| compound | case | theory | remark | result |
|---|---|---|---|---|
| TiN (100), bare | inhibitor layer of pinacolborane (bound by HBpin → HBpin*), A = 1.78 nm², θ = 0.6 molecules nm⁻² | transition-state theory on r2SCAN+rVV10 | this method missed its lab check on layers' densities and losses; its electronic state is in doubt | log10 of the rate coefficient for molecular desorption in s⁻¹ at 150 °C -1.7; log10 of the rate coefficient for molecular desorption in s⁻¹ at 250 °C 2.2; log10 of the rate coefficient for molecular desorption in s⁻¹ at 350 °C 4.8; log10 of the rate coefficient for molecular desorption in s⁻¹ at 450 °C 6.6 |
| bare Ru(0001) surface | reaction Ru(EtCp)2 → C14H17Ru* + H* (by C-H scission; Ru(EtCp)2 = bis(ethylcyclopentadienyl)ruthenium) at a full inhibitor layer of butyltrihydroxysilane (bound by Si(nBu)(OH)3 → SiC4H11O3* + ½ H2; 5.1 per nm²), 1.57 nm² supercell, gas pressure 10 Pa | transition-state theory on r2SCAN+rVV10 | not checked against measurements; from a constrained structure, not a true saddle; the final products' energy is unknown; with estimated vibrations | lg(r$_{net}$ / s⁻¹) per site, competing pathways excluded, T = 150 °C -49.3; lg(r$_{net}$ / s⁻¹) per site, competing pathways excluded, T = 250 °C -40.2; lg(r$_{net}$ / s⁻¹) per site, competing pathways excluded, T = 350 °C -33.9 |
| amorphous HfO2 with 6.7 OH per nm² | reaction [CH3S]* + HfCl4 → Cl* + [CH3S]HfCl3 at a full inhibitor layer of methanethiol (bound by MeSH + OH* → CH3S* + H2O; 3.3 per nm²), less one molecule per cell,, 1.19 nm² cell, gas at 10 Pa | transition-state theory on r2SCAN+rVV10 | not checked against measurements; from a constrained structure, not a true saddle; one patch of a glass that a learned potential made; the true top may be higher; with estimated vibrations | log10 of the frequency factor for reaction of the adsorbed molecule in s⁻¹ at 250 °C 13.1; lg(k/s⁻¹) for the reaction starting from the adsorbed state, 250 °C 5.9; log10 of the reaction probability at 250 °C -0.1 |
| β-Si$_3$N$_4$(0001) (surface groups per nm²: 6.0 Si-H, 6.0 NH) | MoCl5 adsorbed, 1.50 nm² supercell, gas pressure 10 Pa | transition-state theory on HSE06-D3(BJ)//r2SCAN+rVV10 | not checked against measurements; includes a rearrangement of the surface; the adsorbed molecule has a nearly broken bond | log₁₀ of the equilibrium fractional surface coverage of the undissociated molecule at 250 °C, reactions excluded 0.0 |
| NiAl (110), bare | HfCl4 adsorbed on a full inhibitor layer of butanethiol (bound by BuSH → C4H9S* + ½ H2; 6.5 per nm²), 0.92 nm² supercell, gas pressure 10 Pa | transition-state theory on r2SCAN+rVV10 | not checked against measurements; with estimated vibrations | log₁₀ of the equilibrium fractional surface coverage of the undissociated molecule at 250 °C, reactions excluded -10.3 |
| bare W(110) surface | tetrakis(dimethylamido)hafnium adsorbed on a full inhibitor layer of imidazole (bound by imidazole → C3H3N2* + ½ H2; 6.1 per nm²), less one molecule per cell,, 1.48 nm² of surface per supercell | transition-state theory on optB88-vdW//r2SCAN+rVV10 | not checked against measurements; the inhibitors move aside, over an unknown barrier; with estimated vibrations | Arrhenius activation energy for molecular desorption (250 °C) 1.17 eV; log10 of the rate coefficient for molecular desorption in s⁻¹ at 150 °C 5.2; log10 of the rate coefficient for molecular desorption in s⁻¹ at 250 °C 7.9; log10 of the rate coefficient for molecular desorption in s⁻¹ at 350 °C 9.6 |
| bare Cu(111) surface | reaction HfCp(NMe2)3 → C11H22HfN3* + H* (by C-H scission; HfCp(NMe2)3 = (cyclopentadienyl)tris(dimethylamido)hafnium) at a full inhibitor layer of butanoic acid (bound by nPrCOOH → C4H7O2* + ½ H2; 6.1 per nm²), 1.48 nm² supercell, gas pressure 10 Pa | transition-state theory on rev-vdW-DF2//r2SCAN+rVV10 | not checked against measurements; a surface atom is drawn up, over an unknown barrier; from a constrained structure, not a true saddle; the final products' energy is unknown; the inhibitors move aside, over an unknown barrier; with estimated vibrations | lg(r$_{net}$ / s⁻¹) per site, competing pathways excluded, T = 150 °C -38.3; lg(r$_{net}$ / s⁻¹) per site, competing pathways excluded, T = 250 °C -31.5; lg(r$_{net}$ / s⁻¹) per site, competing pathways excluded, T = 350 °C -26.8 |
| RuO$_2$ (110), bare | reaction HfCl4 → HfCl3* + Cl*, 1.18 nm² of surface per supercell | r2SCAN+rVV10 | r2SCAN+rVV10's magnetism here may be an artefact | d$_{TS}$(Hf–Cl) of the bond cleaved in the reaction 2.70 Å; lower limit of the transition-state imaginary frequency 82 cm-1; zero-point vibrational energy (ZPVE) correction to the transition-state energy vs separated reactants 0.02 eV |
| amorphous InGaZnO4 with 6.9 OH per nm² | reaction [C6H5N]H* + Ru(EtCp)2 → [C6H5N]Ru(EtCp)* + EtCpH (Ru(EtCp)2 = bis(ethylcyclopentadienyl)ruthenium) at a full inhibitor layer of aniline (bound by aniline + OH* → C6H6N* + H2O; 4.3 per nm²), 1.16 nm² cell | optB88-vdW//r2SCAN+rVV10 | not checked against measurements; from a constrained structure, not a true saddle; its electronic state is in doubt; one patch of a glass that a learned potential made; the slab has a lower form | E$_{TS}$ − E(separated reactants) 5.13 eV; activation barrier relative to the adsorbed state 6.15 eV |
| dried non-crystalline SiO$_2$ featuring exposed, strained Si sites and free OH groups at an areal density of 1.4 nm⁻² | H2 adsorbed on a full inhibitor layer of aniline (bound by aniline → C6H6N* + H*; 1.4 per nm²), 1.45 nm² of surface per supercell | transition-state theory on ωB97M-V//r2SCAN+rVV10 | r2SCAN+rVV10 missed its lab check on layers' densities and losses; one patch of a glass that a learned potential made; the slab has a lower form | log10 of the rate coefficient for molecular desorption in s⁻¹ at 450 °C 13.1 |
| amorphous Al$_2$O$_3$ with 7.2 OH/nm² | reaction O-H* + MoO2Cl2 → O-MoO2Cl* + HCl at a full inhibitor layer of pinacolborane (bound by HBpin + H* → BC6H12O2* + H2; 2.7 per nm²), 1.11 nm² supercell, gas pressure 10 Pa | transition-state theory on r2SCAN+rVV10 | not checked against measurements; from a constrained structure, not a true saddle; one patch of a glass that a learned potential made; the slab has a lower form; with estimated vibrations | lg(r$_{net}$ / s⁻¹) per site, competing pathways excluded, T = 250 °C -4.2; lg(r$_{net}$ / s⁻¹) per site, competing pathways excluded, T = 400 °C -3.5; lg(r$_{net}$ / s⁻¹) per site, competing pathways excluded, T = 550 °C -3.0 |
| bare Rh(111) versus methylated amorphous SiO2 (a model of SiOCH), with 2.8 Si-CH3 and 1.4 OH per nm² | initial uptake of bis(ethylcyclopentadienyl)ruthenium with no inhibitor, precursor at 10 Pa | transition-state theory on r2SCAN+rVV10 (no better than guessing on published processes) | this method missed its lab check on sticking probabilities; first steps on ideal surfaces, not a film's selectivity; one patch of a glass that a learned potential made; the slab may have a lower form; this approach missed its lab check on selectivity; uptake on Rh(111) may be too high; uptake on SiOCH may be too high | log10 of the uptake rate ratio of Rh(111) to SiOCH at 250 °C 18.6; log10 of the uptake rate ratio of Rh(111) to SiOCH at 350 °C 15.6 |
| 2×1-reconstructed Si(100) with both atoms of each dimer terminated by one Cl apiece | MoCl5 adsorbed, 1.18 nm² of surface per supercell | HSE06-D3(BJ)//r2SCAN+rVV10 | not checked against measurements | E$_{ads}$ of the molecule (negative = bound) -0.52 eV |
| Mo(110) surface covered by half a monolayer of oxygen on triply coordinated sites in a (2×1) pattern | bis(cyclopentadienyl)ruthenium adsorbed, 1.12 nm² supercell, gas pressure 10 Pa | transition-state theory on optB88-vdW//r2SCAN+rVV10 | not checked against measurements | log₁₀ of the equilibrium fractional surface coverage of the undissociated molecule at 250 °C, reactions excluded -5.3 |
| hydroxylated hexagonal La$_2$O$_3$(0001) (10.0 OH/nm²) | reaction C6H6N* + H* → aniline at a full inhibitor layer of aniline (bound by aniline + OH* → C6H6N* + H2O; 3.3 per nm²), 1.20 nm² of surface per supercell | transition-state theory on optB88-vdW//r2SCAN+rVV10 | r2SCAN+rVV10 missed its lab check on layers' densities and losses; the slab has a lower form; the surface has many forms, and lower ones may exist | Arrhenius activation energy of the forward reaction at 250 °C 0.62 eV; log10 k$_{fwd}$ (k$_{fwd}$ in s⁻¹) at 250 °C 7.3; lg(k$_{rev}$/s⁻¹), T = 250 °C 11.1 |
| distorted bare cubic TaN(100) surface | reaction aniline → NHPh* + H* (by N-H scission, on the surface's metal atoms), 1.54 nm² of surface per supercell | optB88-vdW//r2SCAN+rVV10 | not checked against measurements; a structure isn't fully relaxed; its electronic state is in doubt; the ideal slab's distortion is peculiar to this cell | reaction energy from the separated reactants to the adsorbed products -2.27 eV |
| wurtzite ZnO(0001) surface hydroxylated with 5.6 OH/nm² at bridging sites | reaction O-[C3H9Si]* + MoO2Cl2 → O-MoOCl2(O[C3H9Si])* at a full inhibitor layer of (dimethylamino)trimethylsilane (bound by SiMe3(NMe2) + H* → SiC3H9* + C2H7N; 2.8 per nm²), 1.44 nm² of surface per supercell | rev-vdW-DF2//r2SCAN+rVV10 | not checked against measurements; other bonds change too; the polar slab has an unscreened field; the top may be a constrained point on the way into the layer | E$_{TS}$ − E(separated reactants) 1.05 eV |